Crystal, Symmetry, System, measured, Functional, Remark, Result
Ag3CuSn2, Immm, -, -, PET-OMat-S (machine-learned potential), -, B_0 71 GPa
Nb2O8VW, Cmm2, "neutral oxygen monovacancy (site 1 of 4), 24-atom simulation cell", -, DFT-PBEsol, not the ground state, mean density of states in a window of roughly ±0.4 eV centred on E_F 0.452 states/eV per atom; spin polarization around the Fermi energy 22.38 %; total spin magnetic moment of the cell 4.253 Bohr magnetons; largest local magnetic moment (spin contribution) 1.350 Bohr magnetons
RuCuAl4, R-3m, "(11-20) surface, 4.1 Å film", -, DFT-PBE, -, specific surface energy 1.33 J m-2
Cu3TaSe3S, R3m, -, -, DFT-r2SCAN, doubtful: it includes the strain energy of another functional's geometry, ΔE_mix vs. P-43m Cu3TaS4 and P-43m Cu3TaSe4 -2.120 meV/atom
AsCa6N2Sb, Fm-3m, -, -, DFT-PBEsol, -, ΔE_mix vs. Pm-3m Ca3NSb and Pm-3m Ca3NAs 4.479 meV/atom
ordered In0.5Al0.25Ga0.25P0.75As0.25, Amm2, "neutral antisite aluminum on the indium sublattice, 32-atom cell, chemical potentials of the pure elements", -, SevenNet-0+D3(BJ) (machine-learned potential), -, ΔE_f -0.76 eV
CoFe3, P4/mmm, "(110) surface, 7.9 Å film", -, DFT-PBEsol, -, specific surface energy 2.77 J m-2
gamma-InSe, -, -, "formation enthalpy = -118 kJ/mol, or -0.6115 eV/atom (rhombohedral, 298 K)", DFT (LDA), -, E_f -0.50 eV/atom
HfSiO4, F-43m, "(110) surface, 8.8 Å film", -, DFT-PBE, -, average nearest-neighbor distance ⟨d_NN⟩ 1.686 Å; slab thickness d between the centres of the outermost atoms 8.750 Å; shortest interatomic contact 1.558 Å
GeSiTiW, Pmm2, "tantalum substitutional on tungsten, substitution level 1/8", -, DFT-r2SCAN, -, unit cell dimension a 3.117 Å; cell parameter along the b axis 8.035 Å; unit cell dimension c 4.857 Å; mean dopant-site bond length (CN = 12) 2.838 Å; ΔV_atom/V_atom 0.671 %
N2NbTi (11-20) surface, P-6m2, 7.3 Å slab, -, MACE-MPA-0 (machine-learned potential), -, specific surface energy 2.37 J m-2
GaLaMg, P31m, "neutral lanthanum monovacancy, 27-atom cell, chemical potentials of the pure elements", -, DFT-PBEsol, -, ΔE_f 2.97 eV